{"formula": "reaction Pt(CH2CHCH2)2* → Pt(CH2CHCH2)* + CH2CHCH2* on Si-terminated PtSi(011) (axes b < a < c) precovered with 3.8 CH2CHCH2 per nm²", "case": "A = 1.58 nm²", "xc": "harmonic transition-state theory on rev-vdW-DF2", "remark": "this method missed its lab check on clean surfaces' barriers; the layer rearranges into a higher form than its reference, and a lower one may exist; any barrier to entering the layer is left out; no saddle, and the path may rise further; may be too fast, as any rise to the separated fragments isn't counted", "log10 of the reactive sticking probability at 300 °C, assuming no blocking by the layer": 0.0}
{"formula": "dissociation of adsorbed SiH3N(CH3)2 into adsorbed SiH2N(CH3)2 and H on CO-precovered Co/Si-terminated CoSi(100) (3.4 CO/nm²)", "case": "A = 1.17 nm²", "xc": "harmonic transition-state theory on rev-vdW-DF2", "remark": "this method missed its lab check on clean surfaces' barriers; may be too fast, as any rise to the separated fragments isn't counted", "log10 of the reactive sticking probability at 300 °C, assuming no blocking by the layer": 0.0}
{"formula": "decomposition of adsorbed Ir(CH2CHCH2)(CO)3 to adsorbed Ir(CH2CHCH2)(CO)2 and adsorbed CO on Ir(211) with 7.7 preadsorbed O atoms per nm²", "case": "A = 1.82 nm²", "xc": "harmonic transition-state theory on optB88-vdW//rev-vdW-DF2", "remark": "the same calculation in rev-vdW-DF2 missed its lab check on clean surfaces' barriers; may be too fast, as any rise to the separated fragments isn't counted", "log10 of the reactive sticking probability at 300 °C, assuming no blocking by the layer": 0.0}
{"formula": "the reaction N2H4* → 2 NH2* on Ru(10-15) precovered with 8.9 NH per nm²", "case": "1.35 nm² cell", "xc": "harmonic transition-state theory on r2SCAN+rVV10//rev-vdW-DF2", "remark": "the same calculation in rev-vdW-DF2 missed its lab check on clean surfaces' barriers; the layer rearranges into a higher form than its reference, and a lower one may exist; any barrier to entering the layer is left out", "log10 of the reactive sticking probability at 300 °C, assuming no blocking by the layer": 0.0}
{"formula": "splitting of surface-bound RhCl3 into surface-bound RhCl2 and Cl on the Al/Rh-terminated (110) face of RhAl already carrying 15.8 adsorbed rhodium atoms per square nanometer", "case": "A = 1.01 nm²", "xc": "harmonic transition-state theory on RPBE//rev-vdW-DF2", "remark": "the surface itself rearranges; may be too fast, as any rise to the separated fragments isn't counted", "log10 of the reaction probability per incident gas molecule at 300 °C": 0.0}
{"formula": "the reaction N2* → 2 N* on Si-terminated NbSi2(10-12) precovered with 5.9 N per nm²", "case": "1.53 nm² cell", "xc": "harmonic transition-state theory on r2SCAN+rVV10//rev-vdW-DF2", "remark": "the same calculation in rev-vdW-DF2 missed its lab check on clean surfaces' barriers; the surface itself rearranges; counts from the reactant's rearranged layer", "log10 of the reactive sticking probability at 300 °C, assuming no blocking by the layer": -8.3}
{"formula": "RuCl2(CO)3(ads) → RuCl2(CO)2(ads) + CO(ads) on the Al-terminated (100) surface of RuAl at a CH3CH(CH2)CH3 precoverage of 1.9 nm⁻²", "case": "A = 1.07 nm²", "xc": "harmonic transition-state theory on rev-vdW-DF2", "remark": "this method missed its lab check on clean surfaces' barriers; may be too fast, as any rise to the separated fragments isn't counted", "log10 of the reactive sticking probability at 300 °C, assuming no blocking by the layer": 0.0}
{"formula": "the reaction Ti(CH3)2Cp2* → Ti(cyclo[CCHCHCHCH])(CH3)2(Cp)* + H* on Si-terminated C54-TiSi2(111) precovered with 13.2 H per nm²", "case": "1.82 nm² cell", "xc": "harmonic transition-state theory on optB88-vdW//rev-vdW-DF2", "remark": "the same calculation in rev-vdW-DF2 missed its lab check on clean surfaces' barriers; the layer has a lower arrangement that the search missed; the surface itself rearranges; counts from the reactant's rearranged layer; the top may be too high, as its layer is in a higher form than the reactant's; the search may have missed a lower arrangement of the layer; may include a further rebuilding of the surface; may be too fast, as any rise to the separated fragments isn't counted", "log10 of the reactive sticking probability at 300 °C, assuming no blocking by the layer": -12.1}